DFT results

1. scandium tantalum gallium arsenide (ScTaGa2As2) in No. 22, (110) face, 8.8-Å-thick slab: DFT (PBEsol) surface formation energy 0.89 J/m²
2. InAl5P2As4 in No. 25: DFT (PBEsol) cell length a 4.007 Å, b lattice parameter 4.015 Å, c-axis lattice parameter 17.02 Å
3. KScHfSnO6 in No. 6: PW91 enthalpy of formation -2.56 eV per atom
4. tetragonal LiH2N, neutral vacant lithium site (13-fold site), 32-atom cell, chemical potentials of the pure elements: WC (remark: doubtful: it includes the strain energy of another functional's geometry) formation energy 3.40 eV
5. intermetallic BaSn5, film with its surfaces parallel to the (11-20) planes, ≈8 Å thick, Sn → Au substitution at the outermost Sn sites: DFT (PBEsol) workfunction 3.76 eV
6. Ir2SbAsS2 in No. 4, (001) face, 17.7-Å-thick slab: HSE06@PBE conduction band minimum below the vacuum level 4.33 eV
7. germanium dioxide (GeO2), film with its surfaces parallel to the (0001) planes, ≈10 Å thick, O → Se substitution at the outermost O sites: DFT (PBEsol) conduction band minimum below the vacuum level 5.32 eV
8. hafnium zirconium oxide (HfZr3O8) in No. 111, neutral vacant oxygen site (next to 1 Hf and 1 Zr), supercell size: 24 atoms: HSE06@PBE calculated width of the largest electronic gap close to EF 3.716 eV, calculated E_gap (HOMO-LUMO) 2.078 eV
9. TiPI in No. 156, selenium dopant on a phosphorus site, 1 of 9 replaced: r2SCANh calculated width of the largest electronic gap close to EF 0.655 eV, calculated E_gap (HOMO-LUMO) 0.532 eV, M_tot per cell 1 μB, max. atomic spin moment ms 0.127 μB
10. KCl, (110) film, about 9 Å thick, with Cs for the outermost K: DFT (PBEsol) ⟨dNN⟩ 3.097 Å, out-of-plane distance between the outermost atoms 7.266 Å, nearest-neighbour separation between a substitutional atom and the host film 3.133 Å
11. potassium copper niobium oxide (KCuNb2O6) in No. 155: DFT (r2SCAN) enthalpy of formation -2.41 eV per atom
12. KO3Cl, (010) film, about 8 Å thick, with Se for the outermost O: DFT (PBEsol) ⟨dNN⟩ 1.822 Å, out-of-plane distance between the outermost atoms 8.954 Å, nearest-neighbour separation between a substitutional atom and the host film 2.179 Å
13. Ti8Si7Ge in C2/m: DFT (r2SCAN) average DOS within approximately ±0.4 eV of the Fermi level 0.536 states/eV per atom
14. Cd6ZnHg3Se2Te8 in No. 5: DFT (PBEsol) enthalpy of mixing ΔH_mix from the I-4m2 end members Cd3Hg2SeTe4 and Cd3Zn2SeTe4 0.053 meV per atom
15. HfWCN in P3m1, Nb substituting for Hf, 1 in 9: PW91 (remark: doubtful: it includes the strain energy of another functional's geometry) ΔE_sub 0.27 eV
16. CuFeOSe in No. 156, (11-20) face, 7.0-Å-thick slab: revPBE (remark: not the ground state) total magnetic moment per atom 0.99 μ_B/atom
17. PbFCl-type BaFI: DFT (r2SCAN) (remark: doubtful: it includes the strain energy of another functional's geometry) enthalpy of formation -3.29 eV per atom
18. titanium iridium oxide (TiIrO4), film with its surfaces parallel to the (100) planes, thickness ≈ 10 Å, indexed as {110} in the underlying tetragonal cell: DFT (LDA) cell length a 3.037 Å, b lattice parameter 6.383 Å, ⟨dNN⟩ 1.905 Å, out-of-plane distance between the outermost atoms 8.706 Å
19. fluorite-type nickel disilicide, (111) face, 6.2-Å-thick slab: DFT (PBEsol) average DOS within approximately ±0.2 eV of the Fermi level 0.427 states/eV per atom
20. Mo2CuAl5 in P4/mmm, neutral B interstitial, 32-atom cell: LAK average DOS within approximately ±0.4 eV of the Fermi level 0.147 states/eV per atom
21. intermetallic PaIr3 in No. 123, ruthenium dopant on an iridium site (site 2 of 2), (001)-oriented, in-plane biaxial strain of +2.4%, 1 of 24 sites doped: PET-OMat-S (machine-learned potential) ΔE_sub 0.59 eV
22. iridium palladium germanide (IrPdGe) in No. 129, (100) face, 7.8-Å-thick slab: DFT (PBE) workfunction 4.86 eV
23. In6PAs5 in No. 8, neutral vacant indium site (site 3 of 6), 36-atom cell, chemical potentials of the pure elements: BLYP (remark: doubtful: it includes the strain energy of another functional's geometry) formation energy 2.27 eV
24. GeSi3C3Sn in Pm: DFT (PBE) enthalpy of formation 0.26 eV per atom
25. GeBi2Te4 in No. 160, antimony dopant on a germanium site, 1 of 4 replaced: rev-vdW-DF2 (remark: doubtful: it includes the strain energy of another functional's geometry) ΔE_sub 0.38 eV
26. SnSi2CGe2 in No. 44: WC (remark: doubtful: it includes the strain energy of another functional's geometry) enthalpy of formation 0.19 eV per atom
27. Sn3SeTe2 in P-3m1, (10-10) surface, 7.6 Å film: DFT (PBEsol) calculated bandgap energy 0.40 eV
28. Mo3SeS5 in No. 8: DFT (LDA) V/N 17.3 Å^3/atom
29. α-Al2S3 in P61, neutral O interstitial, 30-atom cell: DFT (PBE) maximum displacement of a host atom from its unrelaxed position 1.517 Å
30. epsilon-tantalum nitride in No. 189: PET-MAD-S 1.6 (machine-learned potential) enthalpy of formation -1.30 eV per atom [experiment: TaN (phase not stated): formation enthalpy -58.2 kcal/mol (298 K)]
31. zirconium niobium carbide (Zr3NbC4) in No. 166: DFT (PBEsol) average DOS within approximately ±0.4 eV of the Fermi level 0.249 states/eV per atom
32. potassium hexafluoroplatinate(IV) (K2PtF6) in No. 164, (10-10) face, 5.1-Å-thick slab: HSE06@PBE calculated bandgap energy 4.56 eV